Crystal  Symmetry  System  Method  Remark  E_f [eV atom⁻¹]  experimental value
monoclinic Sn4Si7Ge  No. 8  -  PET-MAD-S 1.6 (machine-learned potential)  -  0.13  -
monoclinic Ge8S2Se5Te  No. 6  -  PBE  doubtful: it includes the strain energy of another functional's geometry  -0.21  -
monoclinic GaInP2  No. 6  -  PBEsol  -  -0.28  -
rhombohedral KLuS2  No. 166  -  PBEsol  doubtful: it includes the strain energy of another functional's geometry  -1.95  -
monoclinic W2Mo2S7Se  No. 6  -  LDA  doubtful: it includes the strain energy of another functional's geometry  -1.02  -
trigonal Y3Al2InN6  No. 156  -  PBE  doubtful: it includes the strain energy of another functional's geometry  -1.04  -
orthorhombic Ti2TaVSi8  No. 21  -  r²SCAN  doubtful: it includes the strain energy of another functional's geometry  -0.47  -
VNbO4  Imm2  -  PBE  -  -2.49  -
Mg2SnSiN4  I-4  -  revPBE  doubtful: it includes the strain energy of another functional's geometry  -0.67  -
orthorhombic Nb4TaC4N  No. 38  -  r²SCAN  doubtful: it includes the strain energy of another functional's geometry  -0.50  -
c-BN  -  -  SevenNet-l3i5 (machine-learned potential)  -  -1.24  formation enthalpy -266.1 kJ/mol, or -1.379 eV/atom (cubic (c-BN), 298 K)
rhombohedral NiAgAl2  No. 160  -  PBE  -  -0.08  -
SrGa2In2  Imm2  -  PBE  -  -0.32  -
cubic Zr3TiCo4Sb4  No. 215  -  PBEsol  -  -0.78  -
monoclinic Y6TaNbO14  No. 12  -  PBEsol  doubtful: it includes the strain energy of another functional's geometry  -3.46  -
HfZrSi2O8  I-4m2  -  r²SCAN  doubtful: it includes the strain energy of another functional's geometry  -3.49  -
orthorhombic ScBi3O4Se2  No. 38  -  MACE-MPA-0 (machine-learned potential)  -  -1.54  -
NbWS4  -  sheet  r²SCAN  doubtful: it includes the strain energy of another functional's geometry  -1.05  -
cubic CoAu3  No. 221  -  PET-OMat-S (machine-learned potential)  not the ground state  0.21  -
elpasolite Cs2KScCl6  Fm-3m  -  PBE  -  -2.13  -
Ga3Te2Se  -  sheet  r²SCAN  -  -0.50  -
cubic LiMgPtSn  No. 216  -  SevenNet-l3i5 (machine-learned potential)  -  -0.67  -
monoclinic SbAs7S12  No. 6  -  PET-MAD-S 1.6+D3(BJ) (machine-learned potential)  -  -0.22  -
orthorhombic WSnTe4  No. 74  -  PBEsol  -  0.01  -